Within r2SCAN+rVV10, Ba3YAs3 (space group P21/c) is found to have a shortest Y–As bond length of 2.74 Å and a shortest Ba–As bond length of 3.13 Å.
Ho-211 (CuHo2BaO5) was studied in r²SCAN, where its shortest Cu–O bond length equals 1.97 Å, its shortest Ho–O bond length equals 2.26 Å and its shortest Ba–O bond length equals 2.60 Å.